the gas-phase reaction Nb(OtBu)5 → Nb(OH)(OtBu)4 + Me2C=CH2
functional: r2SCAN-D4//ωB97M-V
remark: not checked against measurements
HTS − H_reactants at 298 K, single step: 185.0 kJ mol⁻¹

the gas-phase dissociative electron attachment e⁻ + SiF3(hfac) → SiF3⁻ + hfac, hfac: hexafluoroacetylacetonato
functional: PBE0-D3(BJ)//ωB97X-D3(BJ)
remark: not checked against measurements
thermochemical onset at 0 K: 2.16 eV

the aqueous half-reaction [VO2Cl(OH)]⁻ + H2O + e⁻ ⇌ [VOCl(OH)3]²⁻
functional: ωB97M-V/SMD//B3LYP-D4 with no outer waters and a literature proton hydration energy
remark: this method missed its lab check; the method's mean absolute error on like measurements is 0.49 V
standard reduction potential on the SHE scale: -0.02 V

gaseous GaMe2(NH2), name: amidodimethylgallium
functional: B2GP-PLYP-D3(BJ)//ωB97X-D3(BJ)
remark: not checked against measurements
ionization energy (adiabatic): 8.56 eV

reaction PdO(OH)(g) + e⁻ → Pd(OH)⁻(g) + O(g)
functional: r2SCAN-D4//ωB97X-D3(BJ)
remark: not checked against measurements
thermochemical onset at 0 K: 2.07 eV

Br adatom on Cl-terminated Si(100)(2×1), both atoms of each dimer bearing one Cl, adsorbate density 0.85 nm^-2
functional: r2SCAN+rVV10
remark: a bond of the surface opens
adsorption-induced vacuum level shift: -0.11 eV
size of the Hirshfeld-partitioned spin moment on the adsorbed species: 0.12 Bohr magnetons

surface reaction CCHCHCHCC_ads → CCHCHCHC_ads + C_ads over Ir(111)
functional: harmonic transition-state theory on r2SCAN+rVV10//rev-vdW-DF2
remark: the same calculation in rev-vdW-DF2 missed its lab check on barriers
log10 k_fwd (s⁻¹) at 200 °C: 3.8
log10 k_fwd (s⁻¹) at 300 °C: 5.5
log10 k_fwd (s⁻¹) at 400 °C: 6.6
300 °C reverse rate constant per site at unit coverages, log10(k/s⁻¹): -1.8

surface reaction Si3H8* → SiH3SiHSiH3* + H* on the Ni-terminated δ-Ni2Si(100) surface (axes b < a < c)
functional: optB88-vdW//rev-vdW-DF2
remark: not checked against measurements; an adsorbate has partly split; a bond is so stretched that an adsorbate may be little more than its pieces
energy of reaction with all species adsorbed separately: -0.46 eV

gaseous Et2S2, name: diethyl disulfide
functional: ωB97M-V//ωB97X-D3(BJ)
energy of the relaxed cation relative to the cation at the neutral geometry: -0.85 eV

single gas-phase pair of neutral Ru atoms, lowest-energy spin-unrestricted solution found
functional: scalar-relativistic r2SCAN
net number of unpaired electrons at 1.4 Å: 0.00
net number of unpaired electrons at 1.5 Å: 0.00
net number of unpaired electrons at 1.6 Å: 0.00
net number of unpaired electrons at 1.8 Å: 0.00
net number of unpaired electrons at 2 Å: 4

beta-Si3N4 (space group P63/m, No. 176), C_{Si}–C_{Si} pair, charge +1, spin 1/2, about Cs symmetry, nucleus: C with 3 N at 1.36 to 1.40 Å, part of the defect, 2.67 Å from the atom with the most spin
functional: r2SCAN on HSE06 geometries
integrated spin magnetization in the atom's Voronoi volume: -0.001 electrons

a-InGaZnO4, reaction Zn-O + HF → Zn-F + H-O of one molecule with one Zn-O bond, at one 1.97 Å bond picked as typical, with the attacked Zn bonded to 5 O, and the leaving O to 1 Ga, 1 Zn and 1 In at angles of 99° and 126° to the bond, before the molecule comes
functional: r2SCAN+rVV10
remark: a learned potential made the glass
net atomic charge on the attacked Zn (Bader): 1.32 e
Bader charge on the leaving O atom: -1.29 e